| crystal | system | method | remark | result |
|---|---|---|---|---|
| Mo(110) (clean surface) | reaction Si(OH)(OtBu)3 → Si(OH)(OtBu)2* + OtBu* (Si(OH)(OtBu)3 = tris(tert-butoxy)(hydroxy)silane) at a full inhibitor layer of aniline (bound by aniline → C6H6N* + ½ H2; 2.6 per nm²), less one molecule per cell,, 1.54 nm² of surface per supercell | r2SCAN+rVV10 | - | Bader charge of the reacting Mo atom at the transition state 0.42 e; Bader charge of the reacting Si atom at the transition state 2.16 e; Bader charge of the reacting O atom at the transition state -1.18 e |
| a-HfO2 with chemisorbed Mo(NtBu)2(NMe2) (OH: 6.7 nm⁻², bound through O, formed from Mo(NtBu)2(NMe2)2 + O-H* with HNMe2 released) | reaction Mo(NtBu)2(NMe2)* + H2 → MoH(NtBu)2* + HNMe2, 2.39 nm² of surface per supercell | r2SCAN+rVV10 | one patch of a glass that a learned potential made | Bader charge of the reacting Mo atom at the transition state 2.26 e; Bader charge of the reacting N atom at the transition state -1.16 e |
| TiN(111), with a full layer of O in the places of the next N, and H on one O in three, carrying the product of O-H* + Mo(MeCp)(CO)2(NO) → O-Mo(CO)2(NO)* + MeCpH | reaction Mo(CO)2(NO)* + H2 → Mo(CO)(NO)(H2)* + CO, 0.93 nm² cell | r2SCAN+rVV10 | - | Bader charge of the reacting Mo atom at the transition state 1.70 e; Bader charge of the reacting C atom at the transition state 1.18 e |
| Ru(10-10) (clean surface) | reaction MoCl5 → MoCl4* + Cl*, 0.92 nm² of surface per supercell | r2SCAN+rVV10 | r2SCAN+rVV10's magnetism here may be an artefact | Bader charge of the reacting Mo atom at the transition state 1.34 e; Bader charge of the reacting Cl atom at the transition state -0.47 e |